Computed values

## In2O3 (Ia-3) with Ta on 1.56% of the In sites (4.8×10²⁰ cm⁻³), periodic array of neutral dopants, site beside 6 O, at the undoped r2SCAN lattice, site symmetry 2
DFT (r2SCAN) results
remark: not checked against measurements; another form is close in energy, and other methods may prefer it
change in the Fermi level's height above the CBM on including SOC (rigid bands of the undoped host filled with as many electrons): -0.001 eV